First-principles data

ordered Mo0.5W0.5O3 (#38), under biaxial strain of +1.6% in the (001) plane, other dimensions fixed by DFT (r2SCAN) (remark: doubtful) => orientationally averaged effective hole mass (harmonic average) 1.664 m₀
SrCaTi2O6 (I-42m), +1.6% biaxial strain in the (001) plane by WC (remark: doubtful) => orientationally averaged effective hole mass (harmonic average) 1.822 m₀
ordered Ba0.5Sr0.5TiO3 (#25), +0.8% strain applied along the [001] axis by DFT (PBEsol) (remark: doubtful) => orientationally averaged effective hole mass (harmonic average) 1.175 m₀
chalcopyrite zinc silicon arsenide, (100) biaxial strain, ε = -3% by mBJ => orientationally averaged effective hole mass (harmonic average) 0.239 m₀
AlCd4O8V (#10) by RPBE (remark: doubtful) => orientationally averaged effective hole mass (harmonic average) 2.087 m₀
ordered W0.25Mo0.75S1.5Se0.5 (#8) by TASK => orientationally averaged effective hole mass (harmonic average) 0.714 m₀
rhombohedral indium oxide by PBE+D3 (remark: doubtful) => orientationally averaged effective hole mass (harmonic average) 1.656 m₀
ordered As2Se1.5S1.5, freestanding sheet, +2% uniaxial strain along the shortest lattice vector by GLLB-SC => orientationally averaged effective hole mass (harmonic average) 0.599 m₀
Mg3CdZn4O8 (Pm), +4.5% shear strain between [001] and [010] by r2SCAN+D3(BJ) => orientationally averaged effective hole mass (harmonic average) 0.830 m₀
ordered CdSn0.5Ge0.5O3 (#146) by DFT (PBE) (remark: doubtful) => orientationally averaged effective hole mass (harmonic average) 2.556 m₀
NiPSe3 (R3), +1.5% biaxial strain in the (0001) plane, other dimensions held by r2SCAN+rVV10 => orientationally averaged effective hole mass (harmonic average) 1.238 m₀, largest on-site spin moment 1.307 Bohr magnetons, elastic strain energy 4.636 meV atom⁻¹, average of the two in-plane principal stresses (tension taken as positive) 2.352 GPa
thortveitite-type magnesium pyroarsenate, +1% strain applied along the [100] axis by DFT (r2SCAN) (remark: doubtful) => orientationally averaged effective hole mass (harmonic average) 1.351 m₀
BGa3N8Sc4 (#6), at 6 gigapascals by GLLB-SC => orientationally averaged effective hole mass (harmonic average) 1.281 m₀
Pt2S6Sn (#162), (0001) biaxial strain, ε = +1% by rev-vdW-DF2 => orientationally averaged effective hole mass (harmonic average) 0.634 m₀, elastic strain energy 2.318 meV atom⁻¹, average of the two in-plane principal stresses (tension taken as positive) 1.749 GPa
Hf2N2Se (P-3m1) by DFT (r2SCAN) => orientationally averaged effective hole mass (harmonic average) 0.408 m₀, arithmetic mean of the Voigt and Reuss shear moduli 89.88 GPa, polycrystalline Young's modulus (Hill) 229.6 GPa, elastic stiffness constant C11 299.1 GPa, elastic stiffness constant C12 143.3 GPa
ordered Mg0.75Zn0.25Se (#123) by DFT (r2SCAN) => orientationally averaged effective hole mass (harmonic average) 0.460 m₀